Compound & Symmetry & Case & Method & Result \\
\hline
SrCa$_3$MgIn$_3$ intermetallic & No. 166 & R-3m order with 50% unlike pairs & WC & density of electronic states g(E) within roughly 0.4 eV on either side of the Fermi level 0.533 states/eV per atom \\
calcium magnesium tin phosphide CaMgSn$_2$P$_4$ & No. 82 & - & LDA & harmonic mean of the directional hole effective masses 0.351 m₀ \\